Within r²SCAN+rVV10, K3CuI4 [I-43m] is found to have a density of 4.01 g/cm³, an energy above competing phases of 56 meV/atom and a cohesive energy of 2.85 eV/atom. Within DFT (r2SCAN), LuAgPb [F-43m] is found to have a volume of 25.2 Å³/atom. In the lab, In2Se3 (phase not stated) shows an electronic permittivity of 9.53. Within HSE06+D3, In2Se3 [P-3m1] is found to have an electronic permittivity of 8.66, a lowest optical vibration at Γ of -79 cm⁻¹ and a highest vibration at Γ, with the longitudinal shift of 226 cm⁻¹. Bi2GaSe4Cl [C2/m] was studied in hybrid DFT (HSE06), where its calculated least direct gap equals 1.82 eV.